β-Si₃N₄(0001) covered with NH₂ (6.0 nm⁻²) and NH (6.0 nm⁻²), band of the antisymmetric Si-N stretch of NH bonded to two Si (one mode per cell) at the reacting site after the step N-H* + SiMe3Cl → N-SiMe3* + HCl, in-plane cell area of 1.5 nm²; r2SCAN+rVV10 (remark: not checked against measurements; the product may have lower forms); infrared band strength per cell for out-of-plane polarisation 120 km/mol
bare Ru(0001), Cl atom (bonded to 3 Ru of the surface) of reacted HfCp2Cl2 (split into C10H10ClHf (on Ru) and Cl (on Ru)), coverage 0.99 per nm²; RPBE ΔSCF on r2SCAN+rVV10 geometries (remark: its lab check passed, but had no case like this; other products may be lower); Cl 2p3/2 core-level binding energy relative to EF (calibrated against one experimental peak) 199.02 eV